When RbKCa2As2 [P4mm, #99] is calculated with PET-OMat-S (machine-learned potential), the volume per atom is 35.0 Å^3/atom.
We ran DFT (PBEsol) on Li2MgSnSe2Te2 [C2] (remark: doubtful) and found that its static ε_r is 9.3.